Calculated properties

monoclinic HfO2 (space group P21/c), Ba on Hf's site next to W on Hf's site, charge +1, spin 1/2, about C1 symmetry, nucleus: O with 1 O at 2.03 Å and 4 Hf at 2.15 to 2.79 Å, with the most spin by r2SCAN on HSE06 geometries (remark: a lower, rearranged state exists; in a test radical the isotropic part was over 25% off the all-electron value) → isotropic ¹⁷O hyperfine coupling a -107 MHz, axial ¹⁷O hyperfine coupling b (A∥ = a + 2b) -86.6 MHz